Calculated properties

When the reaction CuCl(g) + Si2H6(g) → Cu(SiH3)(g) + SiH3Cl(g) is calculated with ωB97X-D3(BJ), the r(Cu–Si) for the bond formed in the first product is 2.25 Å, the Mayer bond order of the first product's new copper–silicon bond is 1.07, the net atomic charge of Cu in the first product by Hirshfeld partitioning is 0.23 e, the newly formed Si–Cl bond distance in product 2 is 2.05 Å, the Mayer bond order of the new Si-Cl bond in the second product is 1.13 and the q_Hirshfeld(Si) in product 2 is 0.34 e.